First-principles data

When Sn4Si9C (space group Cm, #8) is calculated with r2SCAN, the formation energy is 0.25 eV per atom. When MgAs2P2 (space group P21/c, #14) is calculated with r2SCAN+rVV10 (remark: doubtful: it includes the strain energy of another functional's geometry), the formation energy is -0.31 eV per atom. We ran HSE06 on a BaSrZn2Sn2(11-20) slab (space group P-3m1, #164) (4.6 Å film) and found that its calculated band gap is 0.75 eV. We ran HSE06 on arsenic incorporated on the selenium sublattice (AsSe) in a sheet of NbMoS3Se (1 in 6) and found that its calculated widest gap near the Fermi level is 1.263 eV and its calculated gap between filled and empty levels is 0.000 eV. We ran optB88-vdW on a neutral vacancy on the gallium sublattice (VGa) in BaPd3Ga4 (space group P4/mmm, #123) (32-atom cell) and found that its density of states within about 0.4 eV of the Fermi level is 0.452 states/eV per atom. When the (110) surface of BaYIn2 (space group P4/mmm) (8.3 Å film) is calculated with HSE06, the density of states within about 0.2 eV of the Fermi level is 0.486 states/eV per atom. When Cd3ZnS3Te (space group P1, #1) is calculated with PBEsol, the calculated band gap is 0.22 eV. When SbSe2 (space group P-3m1, #164) is calculated with vdW-DF2 (remark: doubtful: it relaxed to a cell whose proportions differ from the given one's by over 8%), the density of states within about 0.2 eV of the Fermi level is 0.831 states/eV per atom and the mean Fermi velocity is 3.999 10⁵ m/s.